Calculated properties

Ac6TaO12 (R-3); r²SCAN; formation energy per atom -3.46 eV per atom
InTe (Fm-3m); r²SCAN; formation energy per atom -0.39 eV per atom [experimental value: InTe (I4/mcm): formation enthalpy -17.2 kcal/mol (298 K)]
CdCaTe2 (Pna21); r2SCAN+rVV10; formation energy per atom -1.12 eV per atom
ZnAl (R-3m); r²SCAN; formation energy per atom 0.03 eV per atom
Ti19V4O48 (C2/m); r2SCAN+U; formation energy per atom -3.07 eV per atom
Al4SiC4 (Pmmn); r²SCAN; formation energy per atom -0.19 eV per atom
Ti3ReO (Cmcm); r²SCAN; formation energy per atom -1.27 eV per atom
CuMoO4 (C2/m); r2SCAN+U+rVV10; formation energy per atom -1.50 eV per atom [experimental value: CuMoO4 (P-1): formation enthalpy -225 kcal/mol (298 K)]
Ta37Se30 (Pm), no spin; r2SCAN+rVV10; formation energy per atom -0.65 eV per atom
Ga2Ge2AsTe (R3m); r2SCAN+rVV10; formation energy per atom -0.27 eV per atom
Fe6Mn2N9H (R3m); r²SCAN; formation energy per atom -0.17 eV per atom
NiHfGe (F-43m); r2SCAN+rVV10; formation energy per atom -0.83 eV per atom
CuTiVS4 (Pmma); r²SCAN; formation energy per atom -1.20 eV per atom
ZnSc3N (Pm-3m); r²SCAN; formation energy per atom -1.10 eV per atom
VTaLa2O6 (P21/c); r²SCAN; formation energy per atom -3.23 eV per atom
Sn2ZrSe4 (Pnma); rev-vdW-DF2; formation energy per atom -0.82 eV per atom